Calculated properties

monoclinic AcBiRb2Se4 (No. 10) / r²SCAN+rVV10 / formation energy: -1.49 eV per atom
orthorhombic Si2TiZr (No. 26) / r²SCAN / formation energy: -0.84 eV per atom
LuHBr (R-3m) / r²SCAN+rVV10 / formation energy: -1.36 eV per atom
L21 AlCo2Zr / r²SCAN / formation energy: -0.51 eV per atom
Na2CaGe (Pmmn) / r²SCAN / formation energy: -0.31 eV per atom
tetragonal NbRh3Ta2 (No. 123) / r²SCAN / formation energy: -0.49 eV per atom
triclinic FeMgO14P4V (No. 1) / r²SCAN+U / formation energy: -2.48 eV per atom
orthorhombic Ge4Ni4Sc2Ti (No. 71) / r²SCAN / formation energy: -0.68 eV per atom
orthorhombic Ca3N3Ta (No. 63) / r²SCAN / formation energy: -1.25 eV per atom
triclinic K2O2SSi (No. 2) / r²SCAN / formation energy: -2.12 eV per atom
monoclinic FeI6Mg2 (No. 12) / r²SCAN+U+rVV10 / formation energy: -0.96 eV per atom
CuGa2S4 (P-42m) / r²SCAN / formation energy: -0.63 eV per atom
rhombohedral BrHPaS (No. 160) / r²SCAN+rVV10 / formation energy: -1.42 eV per atom
monoclinic bismuth monophosphide (BiP) (No. 12) / r²SCAN+rVV10 / formation energy: 0.08 eV per atom
orthorhombic B2Rh2Y (No. 70) / r²SCAN / formation energy: -0.76 eV per atom
NaPdHg (Imma) / r²SCAN / formation energy: -0.32 eV per atom
hexagonal AlCuLaNi3 (No. 187) / r²SCAN / formation energy: -0.35 eV per atom
orthorhombic AcF4H (No. 63) / r²SCAN / formation energy: -3.56 eV per atom
hexagonal CoGa3Sc8 (No. 186) / r²SCAN / formation energy: -0.50 eV per atom
Li4Sr3Sb4 (Immm) / r²SCAN+rVV10 / formation energy: -1.04 eV per atom
La2PdGa3Al4 (P-4m2) / r²SCAN / formation energy: -0.66 eV per atom
orthorhombic KNp2RhS4 (No. 63) / r²SCAN / formation energy: -1.67 eV per atom
tetragonal Al9Pt2Sr (No. 141) / r²SCAN / formation energy: -0.55 eV per atom
orthorhombic Ag3AuPd2 (No. 65) / r²SCAN / formation energy: -0.10 eV per atom